Calculated properties

[ωB97X-D3(BJ)] the gas-phase ligand exchange RhF6 + Al(CH3)2Cl → RhClF5 + Al(CH3)2F: Rh-F distance (reacting bond in the first reactant) = 1.81 Å, Rh-F Mayer bond order (reacting bond in the first reactant) = 0.90, Hirshfeld charge on the Rh in the first reactant = 1.05 e, Al-Cl distance (reacting bond in the second reactant) = 2.11 Å, Al-Cl Mayer bond order (reacting bond in the second reactant) = 1.14, Hirshfeld charge on the Al in the second reactant = 0.58 e
[ωB97X-D3(BJ)] post-reaction complex of the ligand exchange RhF6 + Al(CH3)3 → Rh(CH3)F5 + Al(CH3)2F in the gas phase, on the quartet potential energy surface: Rh-F distance (bond that the reaction breaks) = 3.99 Å, Rh-F Mayer bond order (bond that the reaction breaks) = 0.00, Al-C distance (bond that the reaction breaks) = 4.67 Å, Al-C Mayer bond order (bond that the reaction breaks) = 0.00, Rh-C distance (bond that the reaction forms) = 2.03 Å, Rh-C Mayer bond order (bond that the reaction forms) = 0.95